DFT (LDA) predicts that a TiO2/SnO2 superlattice (anatase structure, (001) orientation) (2 and 2 cation planes in turn, stress-free, space group Pmma, the ideal anatase cell's axes a ≤ b) (remark: the same calculation in PBEsol on the r2SCAN+rVV10 structure missed its lab check) has an ε_∞ along a of 5.58, an electronic dielectric constant ε_∞ along b of 5.11 and a high-frequency relative permittivity parallel to the c axis of 5.03.

PBEsol on r2SCAN+rVV10 geometries predicts that TiO2:Zr (rutile, 1 Zr_Ti in 8 f.u.) (commensurately strained (101) thin film on MoO2, film space group P1, in the ideal rutile frame) (remark: this method missed its lab check; for one orientation of the dopants) has an ε_∞ along a of 6.18, an electronic dielectric constant ε_∞ along b of 6.45 and a high-frequency relative permittivity parallel to the c axis of 7.96.

DFT-PBEsol gives (Be, F) co-doped rutile TiO2 with 1 Be replacing Ti and 2 F replacing O in 8 formula units (lowest-energy config. found, stress = 0, SG Cm, ideal rutile axes, a ≤ b) (remark: the same calculation in PBEsol on the r2SCAN+rVV10 structure missed its lab check) an ε_∞ along a of 5.92, an electronic dielectric constant ε_∞ along b of 5.84 and a high-frequency relative permittivity parallel to the c axis of 7.18.

DFT-PBEsol predicts that rutile TiO2 with 2 Ti replaced by Sc and 2 by Sb in a supercell of 8 formula units (minimum-energy configuration among those sampled, fully optimized, C2/m symmetry, axes as in undistorted rutile, ordered a ≤ b) (remark: the same calculation in PBEsol on the r2SCAN+rVV10 structure missed its lab check) has an ε_∞ along a of 5.61, an electronic dielectric constant ε_∞ along b of 5.61 and a high-frequency relative permittivity parallel to the c axis of 6.34.

PBEsol on r2SCAN+rVV10 geometries gives the anatase polymorph of TiO2 ((100)-oriented film under 0% biaxial strain, space group I41/amd, axes of the ideal anatase cell) (remark: this method missed its lab check) an ε_∞ along a of 6.88, an electronic dielectric constant ε_∞ along b of 6.88 and a high-frequency relative permittivity parallel to the c axis of 6.29.

DFT-PBEsol predicts that rock-salt MgO ((001) film at -1% biaxial strain, space group I4/mmm, pseudocubic axes a ≤ b) (remark: the same calculation in PBEsol on the r2SCAN+rVV10 structure missed its lab check) has an ε_∞ along a of 3.14, an electronic dielectric constant ε_∞ along b of 3.14 and a high-frequency relative permittivity parallel to the c axis of 3.18.

r2SCAN+rVV10 predicts that rutile GeO2 (stress-free, space group P42/mnm, the ideal rutile cell's axes a ≤ b) (remark: not checked against measurements; from finite fields, so perhaps 2-3% low) has an ε_∞ along a of 3.83, an electronic dielectric constant ε_∞ along b of 3.83 and a high-frequency relative permittivity parallel to the c axis of 4.17.

DFT (LDA) predicts that a perovskite cell of 4 SrTiO3 units with 3 of its strontium atoms replaced by barium (lowest arrangement found, (001) film at 0% biaxial strain, space group Pm, pseudocubic axes a ≤ b) (remark: the same calculation in PBEsol on the r2SCAN+rVV10 structure missed its lab check; for one orientation of the dopants) has an ε_∞ along a of 6.32, an electronic dielectric constant ε_∞ along b of 6.32 and a high-frequency relative permittivity parallel to the c axis of 6.37.

PBEsol on r2SCAN+rVV10 geometries predicts that r-TiO2 (rutile phase) ((111) film strained 50% of the way to the lattice of SnO2, space group Cc, the ideal rutile cell's axes a ≤ b) (remark: this method missed its lab check) has an ε_∞ along a of 6.98, an electronic dielectric constant ε_∞ along b of 6.98 and a high-frequency relative permittivity parallel to the c axis of 8.62.

DFT-PBEsol predicts that the perovskite polymorph of LaScO3 (coherently strained (110) film, biaxial ε_∥ = 0%, P-1 symmetry, referred to pseudocubic axes with b ≥ a) (remark: the same calculation in PBEsol on the r2SCAN+rVV10 structure missed its lab check) has an ε_∞ along a of 4.97, an electronic dielectric constant ε_∞ along b of 5.14 and a high-frequency relative permittivity parallel to the c axis of 5.14.

DFT (LDA) predicts that anatase TiO2:Gd,Ta (1 Gd and 1 Ta at Ti sites, 8-formula-unit cell) (lowest-energy configuration found, zero stress, space group P1, axes of the ideal anatase cell with a ≤ b) (remark: the same calculation in PBEsol on the r2SCAN+rVV10 structure missed its lab check) has an ε_∞ along a of 6.21, an electronic dielectric constant ε_∞ along b of 6.07 and a high-frequency relative permittivity parallel to the c axis of 5.50.

DFT (LDA) predicts that perovskite BaTiO3 with 1 Sn for Ti in 8 formula units (stress-free, space group R3m, pseudocubic axes a ≤ b ≤ c) (remark: the same calculation in PBEsol on the r2SCAN+rVV10 structure missed its lab check) has an ε_∞ along a of 5.90, an electronic dielectric constant ε_∞ along b of 5.90 and a high-frequency relative permittivity parallel to the c axis of 5.90.